Simulation summary

NbNiAl2 (space group I-4m2) | PET-OMat-S (machine-learned potential) | elastic constant C44: 37.10 GPa | ν_H: 0.346
Y3IrNi2Al3 (space group P-62m) | PET-OMat-S (machine-learned potential) | elastic constant C44: 45.97 GPa | ν_H: 0.390 | longitudinal wave speed c_L in a polycrystal: 4.396 km s⁻¹ | speed of sound (shear waves, polycrystal): 1.868 km s⁻¹ | Debye temperature (elastic): 236.9 K
CdSnBi2 (space group I-42d) | PET-MAD-S 1.6 (machine-learned potential) | elastic constant C44: 19.61 GPa | ν_H: 0.331 | longitudinal wave speed c_L in a polycrystal: 2.835 km s⁻¹ | speed of sound (shear waves, polycrystal): 1.426 km s⁻¹ | Debye temperature (elastic): 141.3 K
VFe4Pt5 (space group P4/mmm) | SevenNet-l3i5 (machine-learned potential) | elastic constant C44: 74.77 GPa | ν_H: 0.367 | longitudinal wave speed c_L in a polycrystal: 4.566 km s⁻¹ | speed of sound (shear waves, polycrystal): 2.094 km s⁻¹ | Debye temperature (elastic): 291.3 K